* Ge5Si [I-4m2]: DFT (r2SCAN) V/N 22 Å³/atom